Computed values

r2SCAN+rVV10 predicts that Hf<sub>0.5</sub>Zr<sub>0.5</sub>O<sub>2</sub>:La (6.25 cat%) in the monoclinic P21/c phase with compensating V_O on 1.56% of sites (clamped to the polar phase's (001) plane at -2% biaxial strain, in its own lowest orientation, one quasi-random Hf15Zr15La2O63 cell) has a mean atomic charge of La from Bader analysis of 2.12 e, a mean atomic charge of Hf from Bader analysis of 2.71 e, a mean atomic charge of Zr from Bader analysis of 2.67 e and a mean atomic charge of O from Bader analysis of -1.35 e.